With WC, we obtain for KLiNb2O6 [R3] (remark: doubtful: it includes the strain energy of another functional's geometry) an excess enthalpy over a mechanical mixture of R-3 LiNbO3 and R-3 KNbO3 of 14.19 meV per atom.